First-principles data

compound	case	functional	remark	result
Si(100)-(2×1), with one Cl on each dimer atom, after replacing 5.1 Cl per nm² by F	reaction Cl(surface) + 1/2 F2(g) → F(surface) + 1/2 Cl2(g), 1.18 nm² cell	RPBE//r2SCAN+rVV10	r2SCAN+rVV10 missed its lab check on metals	mean energy change of the reaction on going from zero to this coverage -2.04 eV
*Al(CH₃CH(CH₂)CH₃)3Cl + *TaCl₄ → *Al(CH₃CH(CH₂)CH₃)2Cl + *Ta(CH₃CH(CH₂)CH₃)Cl₄ over Al₃Ta(110) (Al-terminated)	-	harmonic transition-state theory on RPBE//rev-vdW-DF2	a pose with a barely broken bond is lower; the surface itself rearranges	log₁₀(k_−1/s⁻¹), reverse step, per site with θ = 1 for each reacting adsorbate, T = 300 °C -0.9
isolated neutral In–Xe diatomic system	lowest electronic state found, relative to the separate atoms	scalar-relativistic ωB97M-V	not checked against measurements	interatomic potential at 0.8 Å 759.4 eV; interatomic potential at 0.9 Å 485.2 eV; interatomic potential at 1 Å 310.1 eV; interatomic potential at 1.1 Å 201.1 eV; interatomic potential at 1.2 Å 133.5 eV; interatomic potential at 1.3 Å 90.80 eV
non-polar orthorhombic (Pbcn) HfO2 with Si on 6.25% of the cation sites, with the dopants filling adjacent cation planes in turn, normal to the polar phase's b axis	stress-free, Hf30Si2O64 cell	r2SCAN+rVV10	not checked against measurements	energy difference from the polar Pca2_1 phase, E − E(Pca2_1) 33.3 meV per formula unit
biaxially strained H-covered Si(001)-(2×1), ε = +1.5%	reaction Sn (second layer) + Si (top layer) → Sn (top layer) + Si (second layer) (direct exchange between the top two layers; the two bonded atoms swap places directly, with no adatom or vacancy to help), 2.44 nm² cell	RPBE//r2SCAN+rVV10	not checked against measurements	energy of the products relative to the reactants 0.05 eV
decomposition of adsorbed CH₃NH to adsorbed CH₃ and adsorbed NH on the Mo(321) surface	-	rev-vdW-DF2	-	TS C···N distance (bond cleavage) 2.06 Å; magnitude of the TS imaginary frequency with the slab atoms held fixed 551 1/cm; Bader charge on the adsorbate in the transition state (net) -0.75 e; ZPE correction to Ea,fwd -0.15 eV
CH₃CH₂CH₂(a) → CH₃CHCH₂(a) + H(a) on the Al-terminated (110) face of Al₃Ti	-	RPBE//rev-vdW-DF2	-	reaction barrier measured from the adsorbed reactant 1.32 eV
ZrO₂ (polar orthorhombic Pca2₁) doped with Y on 6.25% of the cation sublattice and charge-balanced by vacancies on 1.56% of O sites	(111) film at -2% biaxial strain, one quasi-random Zr30Y2O63 cell	r2SCAN+rVV10	-	mean atomic charge of Y from Bader analysis 2.23 e; mean atomic charge of Zr from Bader analysis 2.68 e; mean atomic charge of O from Bader analysis -1.35 e
the gas-phase dissociative electron attachment e⁻ + VI → V⁻ + I	-	B2GP-PLYP-D3(BJ)//ωB97X-D3(BJ)	not checked against measurements; includes a large, rough spin-orbit shift	0 K thermochemical limit for the reaction 2.58 eV
amorphous indium gallium zinc oxide with an atomic ratio of In:Ga:Zn = 5:1:6	O atom (neighbours Ga at 1.84 Å (which has 3 O), Zn at 2.07 Å (5 O), In at 2.21 Å (5 O), In at 2.56 Å (5 O); 2.49 Å from the defect) at an O vacancy holding one H (charge 0; as H on metal; the missing O was bonded to 3 In and 1 Ga; nearest metals In at 2.2 Å, Ga at 2.5 Å, In at 2.7 Å, In at 2.9 Å and Zn at 3.4 Å)	LAK on r2SCAN geometries	not checked against measurements; a learned potential made the glass; it may ionize in a larger cell; this form is never the stable one in HSE06	¹⁷O isotropic hyperfine coupling constant -46.3 MHz; smallest-magnitude principal value of the ¹⁷O hyperfine tensor -35.5 MHz; ¹⁷O hyperfine principal value (intermediate in magnitude) -35.6 MHz; largest-magnitude principal value of the ¹⁷O hyperfine tensor -67.6 MHz
H_ad on free-standing ML 2H-MoTe₂	-	rev-vdW-DF2	the same atoms are lower as another defect; not checked against measurements	formation energy of the neutral defect relative to gas-phase H₂ 1.59 eV
NEt3 adsorbed on TiN(111), with a full layer of O in the places of the next N, and H on one O in three	coverage 1.08 per nm², intact	r2SCAN+rVV10	an idealized termination; at best metastable, as a reacted form is lower in r2SCAN+rVV10	E_def,surf 0.01 eV; molecular deformation energy on adsorption 0.04 eV; adsorbate-surface interaction energy E_int at the adsorbed geometry -0.70 eV; nonlocal correlation contribution to the adsorption energy (dispersion) -0.46 eV
zinc blende SiGe	V_Ge center, an ordered alloy, net spin 0 μB at charge 0 and 1 μB at charge -1	r2SCAN	the same atoms are lower as another defect; the spin is unsure; such values missed their lab check	lattice relaxation energy in charge state 0, starting from the relaxed structure of charge state -1 0.09 eV; electron–phonon coupling strength (Huang–Rhys factor) in charge state 0, from the geometry of charge state -1 10; accepting-mode phonon energy ħΩ for charge state 0, along the 0/-1 configuration coordinate 9 meV; lattice relaxation energy in charge state -1, starting from the relaxed structure of charge state 0 0.09 eV; electron–phonon coupling strength (Huang–Rhys factor) in charge state -1, from the geometry of charge state 0 7.9; accepting-mode phonon energy ħΩ for charge state -1, along the 0/-1 configuration coordinate 11 meV
single hydrogen atom at an oxygen vacancy site in amorphous In-Ga-Zn oxide, cation ratio In:Ga:Zn = 1:2:1	Fermi level at the conduction band minimum, against ½O2 and ½H2	DD-PBE0	a learned potential made the glass; not checked against measurements; some of its traps are shallow in r2SCAN, and may ionise in a larger cell	SD of E_form over sites (charge state -1) 0.53 eV
−1.5% in-plane-strained GaN(0001) surface covered with H apart from the reacting site	reaction NH2* + H* → NH3(g) (recombinative desorption) at two neighbouring top atoms (Ga-NH2 and Ga-H), H on three top atoms in four, 1.02 nm² cell	r2SCAN+rVV10	the surface rearranged as it relaxed	Bader atomic charge Q(H) of the reacting atom in the transition-state structure 0.12 e; Bader atomic charge Q(N) of the reacting atom in the transition-state structure -1.21 e
gaseous MgMe2	name: dimethylmagnesium	binary-encounter-Bethe (BEB) theory on Hartree-Fock orbitals with an ωB97M-V threshold	not checked against measurements	total electron impact ionisation cross-section at 70 eV 9.50 Å²; total electron impact ionisation cross-section at 100 eV 8.92 Å²; total electron impact ionisation cross-section at 200 eV 6.72 Å²; total electron impact ionisation cross-section at 500 eV 3.79 Å²; total electron impact ionisation cross-section at 1000 eV 2.26 Å²